At the DFT (LDA) level, Al substituting for Sc in wolframite-type ScTaO4 (P2/c) (1 in 4) (remark: doubtful: it includes the strain energy of another functional's geometry) shows an energy of substitution of 1.98 eV.

According to DFT (r2SCAN), the (11-20) surface of Co2NiCu (R3m) (4.9 Å film) (remark: doubtful: it includes the strain energy of another functional's geometry) has a surface energy γ of 2.36 J m⁻².

At the rVV10 level, Al substituting for Co in Sc4IrCo2 (R-3m) (1 in 8) shows an electronic DOS in a window of about ±0.4 eV centered on the Fermi energy of 0.615 states/eV per atom.

According to DFT (LDA), a sheet of LaHBr2 (P63/mmc) (3 layers) has a valence band maximum below the vacuum level of 7.18 eV.

According to r²SCAN+SOC, Hf5N4 (I4/m) (remark: doubtful: it includes the strain energy of another functional's geometry) has a formation energy from the elements of -1.70 eV/atom.

According to DFT (r2SCAN), SrPb3TiVO8 (Amm2) has a volume per atom of 13.9 Å³ per atom.

At the HSE06+D3 level, an isolated sheet of GaInTe2 (P-3m1) (1-layer) shows an average nearest-neighbor distance ⟨d_NN⟩ of 2.690 Å, a thickness excluding van der Waals radii of 5.270 Å and a unit-cell edge length a of 4.189 Å.

According to hybrid DFT (HSE06), a neutral carbon vacancy defect in MgK2C2O6 (R-3m) (44 atoms per supercell, pure elements as reference) (remark: doubtful: it includes the strain energy of another functional's geometry) has a formation energy E_f of 11.07 eV.

At the DFT (r2SCAN) level, a neutral zinc vacancy defect (14-fold site) in Zn4AgAu3 (R-3m) (periodic cell with 32 atoms) shows a mean outward displacement of first-shell atoms from the defect site of -0.036 Å and a displacement d_max of the most displaced host atom of 0.095 Å.

According to DFT (LDA), α-tin monoxide (P4/nmm) has an electronic DOS in a window of about ±0.4 eV centered on the Fermi energy of 0.060 states/eV per atom.

At the DFT-PBEsol level, a (001)-oriented slab of Ga2Ni2Sr (approximately 9 Å thick, indexed in the ordered unit cell, with Rh on the outermost Ni sites) shows an average nearest-neighbor distance ⟨d_NN⟩ of 2.480 Å, a thickness excluding van der Waals radii of 8.696 Å and a nearest-neighbor distance between a substituted site and the rest of the film of 2.366 Å.

At the hybrid DFT (HSE06) level, a titanium-for-copper substitution in chalcostibite copper antimony disulfide (Ti doping level: 12.5%) (remark: doubtful: the moment doesn't fit the electron count, so bands are partly filled on this k-mesh) shows a calculated occupied-unoccupied gap of 0.000 eV, a M_tot per cell of 0.500 μ_B and a largest on-site spin moment of 0.561 μ_B.